DFT results

aluminum nitride (AlN), boron–vacancy defect pair (BAl–VN), charge +1, Cs symmetry, local vibrational mode: the 2nd highest of 2; r2SCAN (remark: may lie within the host's longitudinal optical band); harmonic frequency ω: 947 cm^-1; harmonic vibrational frequency with the defect's ¹¹B replaced by ¹⁰B: 974 cm^-1
aminated monoclinic HfO2(001), with 3.8 bridging NH2 and 3.8 bridging OH per nm², band of the umbrella of CH3 bonded to Si (3 modes per cell) at the reacting site after the step N-H* + SiMe3(NMe2) → N-SiMe3* + HNMe2, 1.1 nm² cell; r2SCAN+rVV10 (remark: such values missed their lab check in r2SCAN+rVV10; the product may have lower forms); intensity-weighted harmonic frequency ΣI_iω_i/ΣI_i: 1260 cm^-1; harmonic wavenumber with deuterium substituted for hydrogen: 994 cm^-1
Q³ α-cristobalite SiO2(101) surface (4.9 SiOH nm⁻²), band of the bend of OH bonded to Hf and Ta (mixed with the Ta-O stretch of OH bonded to Ta; bend of OH bonded to Ta; the higher in wavenumber of 2 such; 2 modes per cell) at the reacting site after the step Ta-O-H* + HfCl4 → Ta-O-HfCl3* + HCl (earlier: TaCl5 binds at O-H and loses Cl as HCl, then H2O replaces the grafted group's Cl with OH, releasing HCl (four times)), 1.6 nm² supercell; rev-vdW-DF2 (remark: such values missed their lab check in r2SCAN+rVV10; the product may have lower forms); intensity-weighted harmonic frequency ΣI_iω_i/ΣI_i: 775 cm^-1
clean Ru(0001), band of the rock of CH3 bonded to N (mixed with the antisymmetric N-C stretch of CH3 bonded to N; the 3rd highest in wavenumber of 3 such; 2 modes per cell) at the reacting site before the step NMe2* → MeN=CH2* + H* (earlier: NMe2 is adsorbed alone), 1.0 nm² supercell; rev-vdW-DF2 (remark: such values missed their lab check in r2SCAN+rVV10); intensity-weighted harmonic frequency ΣI_iω_i/ΣI_i: 1021 cm^-1
amorphous InGaZnO4 slab bearing 6.9 OH per square nanometer of surface, band of the antisymmetric C-H stretch of CH3 bonded to N (the higher in wavenumber of 2 such; 2 modes per cell) at the reacting site before the step O-H* + O-SiMe2(NMe2)* → (O)2SiMe2* + HNMe2 (earlier: SiMe2(NMe2)2 binds at O-H and loses NMe2 as HNMe2), 1.2 nm² supercell; rev-vdW-DF2 (remark: such values missed their lab check in r2SCAN+rVV10; one small patch, and a learned potential made the glass); intensity-weighted harmonic frequency ΣI_iω_i/ΣI_i: 3014 cm^-1
hydrogen-terminated silicon (100)-(2×1) with one hydrogen atom at each end of every dimer, band of the rock of CH3 bonded to C (mixed with the rock of CH2 bonded to two C; twist of CH2 bonded to two C; one mode per cell) at the reacting site after the step Si-H* + Ru(EtCp)(dmpd) → Si-Ru(EtCp)* + Hdmpd (dmpd = 2,4-dimethylpentadienyl), 1.2 nm² supercell; r2SCAN+rVV10 (remark: the product may have lower forms); harmonic frequency ω: 1088 cm^-1
zircon-type HfSiO4, silicon–vacancy defect pair (SiHf–VHf), charge -4, C2 symmetry, local vibrational mode: the 2nd highest of 3 found about its light atoms, in a phonon gap; HSE06 at r2SCAN's lattice (remark: its lab check passed, but had no case like this); harmonic frequency ω: 760 cm^-1
theta-Al2O3, gallium–hydrogen defect pair (Ga_{Al}–H_{i}), charge -1, C1 symmetry, local vibrational mode: the 2nd highest of 3; PBEsol at r2SCAN's lattice; harmonic frequency ω: 1739 cm^-1
gallium nitride (GaN), scandium–nitrogen defect pair (Sc_{Ga}–N_{i}), charge +2, Cs symmetry, local vibrational mode: the 2nd highest of 3, in a phonon gap; RPBE at r2SCAN's lattice (remark: its lab check passed, but had no case like this); harmonic frequency ω: 462 cm^-1
gallium arsenide (GaAs), silicon–zinc defect pair (SiGa–ZnGa), charge 0, Cs symmetry, local vibrational mode: the highest of 3; PBEsol at r2SCAN's lattice; harmonic vibrational frequency (64-site supercell, single k-point): 381 cm^-1
hexagonal La2O3 (space group P-3m1), interstitial O next to interstitial O, charge -2, at a 6-fold site of O, C1 symmetry, local vibrational mode: the 2nd highest of 6, mostly of atoms other than the defect's O and O; RPBE at r2SCAN's lattice (remark: its lab check passed, but had no case like this); harmonic vibrational frequency (70-site supercell, single k-point): 584 cm^-1
amorphous Si3N4 with 4.3 NH2 and 4.3 NH per nm², band of the antisymmetric C-H stretch of CH3 bonded to N (the highest in wavenumber of 3 such; 2 modes per cell) at the reacting site after the step N-H* + Hf(NMe2)4 → N-Hf(NMe2)3* + HNMe2, 1.2 nm² cell; rev-vdW-DF2 (remark: such values missed their lab check in r2SCAN+rVV10; one small patch, and a learned potential made the glass; the product may have lower forms); intensity-weighted harmonic frequency ΣI_iω_i/ΣI_i: 3044 cm^-1
Si0.5Ge0.5(100) with OH bonded to each dimer's Si and H bonded to its Ge, alternating from side to side along the dimer row, band of the antisymmetric C-H stretch of CH3 bonded to N (the higher in wavenumber of 2 such; 3 modes per cell) at the reacting site after the step O-H* + Hf(NMe2)4 → O-Hf(NMe2)3* + HNMe2, 1.2 nm² supercell; rev-vdW-DF2 (remark: one random arrangement of the alloy; the product may have lower forms); intensity-weighted harmonic frequency ΣI_iω_i/ΣI_i: 2996 cm^-1
bare Rh(111), band of the symmetric Rh-C stretch of CH3 bonded to three Rh (one mode per cell) at the reacting site after the step InMe3 → InMe2* + Me*, 1.0 nm² cell; PBEsol (remark: such values missed their lab check in r2SCAN+rVV10; the product may have lower forms); harmonic frequency ω: 385 cm^-1
3C-SiC (space group F-43m), carbon–carbon defect pair (CSi–CSi), 3C polytype, charge +1, Cs symmetry, local vibrational mode: the highest of 5; HSE06 at r2SCAN's lattice (remark: may lie within the host's longitudinal optical band); harmonic frequency ω: 1029 cm^-1
bare Ir(111), band of the umbrella of CH3 bonded to C (2 modes per cell) at the reacting site after the step ZnEt2 → ZnEt* + Et*, 1.0 nm² cell; r2SCAN+rVV10 (remark: such values missed their lab check in r2SCAN+rVV10; noisy force constants; the product may have lower forms); intensity-weighted harmonic frequency ΣI_iω_i/ΣI_i: 1387 cm^-1; harmonic wavenumber with deuterium substituted for hydrogen: 1056 cm^-1